Calculated properties

HSE12s gives tetragonal Sc2NbAlC in #123 (same cell size and shape as Sc2ZrAlC) a density of states within about 0.2 eV of the Fermi level of 0.470 states/eV per atom.
PBEsol+DMFT gives monoclinic Pd4Sn in #10 a largest lasting moment of a d shell in the paramagnet of 0.017 μB, a largest instantaneous moment of a d shell of 0.663 μB and a mass enhancement of the quasiparticles of 1.038.
MACE-MPA-0 (machine-learned potential) predicts that tetragonal Ba3Ti2Te6 in #139 has a formation energy of -1.23 eV/atom.
HSE06+D3 predicts that rhombohedral InGaSSe2 in #160 has a lattice constant a of 3.878 Å, a lattice constant c of 28.53 Å, a density of 5.021 g/cm³ and a mean distance to the nearest neighbour of 2.432 Å.